DFT results

Q: What does DFT-r2SCAN give for CuCrGeS$_4$ (space group Imma, No. 74) (temp. 600 K)?
A: The frequency at 50% cumulative lattice thermal conductivity is 50 cm-1 and the frequency at 90% cumulative lattice thermal conductivity is 122 cm-1.

Q: What does DFT-r2SCAN give for CoU$_2$S$_5$ (space group C2/c, No. 15)?
A: The rms atomic displacement of cobalt per Cartesian direction at 0 K is 0.050 Å, the rms atomic displacement of uranium per Cartesian direction at 0 K is 0.032 Å and the rms atomic displacement of sulfur per Cartesian direction at 0 K is 0.052 Å.

Q: What does r2SCAN+rVV10 and r2SCAN give for SrLaAgSeS$_2$ (space group Cmcm, No. 63)?
A: The mean longitudinal optical phonon energy is 27 meV.

Task: estimate the DFT-r2SCAN result for HfNiP (space group Pnma, No. 62).
Answer: formation energy -1.11 eV atom⁻¹

Task: estimate the r2SCAN+U with spin–orbit coupling result for hexagonal SrNiO3 (space group P63/mmc).
Answer: intrinsic charge-carrier density (n$_i$, 900 K) 1.4e+16 cm^-3

Task: estimate the DFT-r2SCAN result for CaNiGe$_2$ (space group Cmcm, No. 63).
Answer: mean CLTE (100 K) 9.1 ×10⁻⁶ K⁻¹, mean CLTE (200 K) 13.0 ×10⁻⁶ K⁻¹, mean CLTE (300 K) 14.0 ×10⁻⁶ K⁻¹, mean CLTE (400 K) 14.4 ×10⁻⁶ K⁻¹, mean CLTE (500 K) 14.7 ×10⁻⁶ K⁻¹ and mean CLTE (700 K) 14.9 ×10⁻⁶ K⁻¹

Q: What does DFT-r2SCAN give for Cs$_2$LiAsO$_4$ (space group Cmc2$_1$, No. 36) (remark: signs depend on the cell's orientation)?
A: The piezoelectric stress coefficient e$_{15}$ is 0.02 C m⁻², the piezoelectric stress coefficient e$_{24}$ is 0.05 C m⁻², the piezoelectric stress coefficient e$_{31}$ is 0.02 C m⁻², the piezoelectric stress coefficient e$_{32}$ is 0.02 C m⁻² and the piezoelectric stress coefficient e$_{33}$ is 0.00 C m⁻².

Task: estimate the DFT-r2SCAN result for YCu$_4$Al$_8$ (space group I4/mmm, No. 139).
Answer: plasma frequency along the a axis 4.5 eV and c-axis plasma frequency 4.6 eV

Task: estimate the DFT-r2SCAN result for tetragonal Cu$_2$S.
Answer: highest linear electro-optical (Pockels) coefficient 0.34 pm/V, maximum electro-optic figure of merit n³r 13.6 pm/V and maximum n³r/ε with ε along the applied field 1.02 pm/V

Task: estimate the DFT-r2SCAN result for EuSnTeO6 (space group #149) (at 600 K).
Answer: cutoff frequency for 50% of the phonon heat transport in 100 nm grains 65 cm-1 and cutoff frequency for 90% of the phonon heat transport in 100 nm grains 200 cm-1

Task: estimate the r2SCAN+rVV10 result for NiGa$_2$Se$_4$ (space group P-3m1, No. 164) (temp. 600 K).
Answer: cutoff frequency for 50% of the phonon heat transport in 100 nm grains 66 cm-1 and cutoff frequency for 90% of the phonon heat transport in 100 nm grains 113 cm-1

Q: What does DFT-r2SCAN give for Nd 3d in Nd(HF)(BF$_4$)$_2$F (space group P2$_1$/m, No. 11) (reference: fcc neodymium, in space group 225)?
A: The core-level shift is -0.12 eV, the core-level shift in the initial-state approximation is -4.00 eV and the screening contribution to ΔE$_B$ is 3.88 eV.

Task: estimate the DFT-r2SCAN result for LaAu (space group Pnma).
Answer: mean vibrational wavenumber of the La sublattice 89 cm-1 and mean vibrational wavenumber of the Au sublattice 67 cm-1

Task: estimate the r2SCAN with spin–orbit coupling result for Ag$_2$CuPS$_4$ (space group I-4, No. 82).
Answer: Seebeck coefficient S of the undoped material at 900 K -589 uV/K

Q: What does HSE06 with spin–orbit coupling give for electrons in CaGa2Se2S2 (space group Cccm)?
A: The peak thermoelectric power factor per relaxation time at 300 K is 9.5 ×10¹⁰ W/(m K² s), the peak thermoelectric power factor per relaxation time at 600 K is 24 ×10¹⁰ W/(m K² s) and the peak thermoelectric power factor per relaxation time at 900 K is 35 ×10¹⁰ W/(m K² s).

Q: What does DFT-r2SCAN give for Sr4RhO6 (space group R-3c) (remark: without LO-TO splitting)?
A: The highest-frequency Γ mode without LO–TO splitting is 556 cm-1.